r2SCAN+rVV10 predicts that a (110)-oriented surface of tetragonal GeTe$_4$Y$_5$ (space group I4/m) has a WF of 2.93 eV.

r2SCAN+rVV10 gives the (10-10) surface of wurtzite AlP (space group P63mc) an ionization potential (IP) of 5.91 eV.